DFT results

| Formula | Symmetry | System | Method | Remark | Result |
|---|---|---|---|---|---|
| Pb8Se5STe2 | F222, orthorhombic | - | PET-MAD-S 1.6 (machine-learned potential) | - | atomic volume 30.7 A^3/atom |
| RhSnTe | P21/c, monoclinic | under biaxial strain of -3% in the (010) plane | r²SCAN | doubtful: the gap is so narrow that the bands may be crossed or inverted | theoretical bandgap energy 0.13 eV |
| Cu2HPTe4 | P1 | - | PBEsol | - | atomic volume 23.5 A^3/atom |
| K4CuBr5 | R3m, rhombohedral | - | PET-MAD-S 1.6 (machine-learned potential) | - | ΔHf -1.56 eV atom⁻¹ |